ScLaBiAlO6 (R3, #146), Zn substitutional on Al (Zn_Al), 1 of 4 replaced | LDA | cell parameter a: 5.516 angstrom | unit-cell edge length c: 13.56 angstrom | mean dopant–neighbour distance over the 6 closest atoms: 2.046 angstrom | ΔV/V (per-atom volumes): 1.524 %